FePt (space group Pm$\bar{3}$m) by LDA (remark: not the ground state) => DOS within ~0.2 eV of E$_{F}$ 1.478 states/eV per atom, spin polarization near E$_{F}$ -80.41 %, maximum site-projected spin moment 2.855 μB; vs expt.: FePt (chemically ordered): ordered moment 2.8 μB (for Fe, neutron diffraction)
CaCdPb (space group P$\bar{6}$2m) by r2SCAN => DOS within ~0.2 eV of E$_{F}$ 0.143 states/eV per atom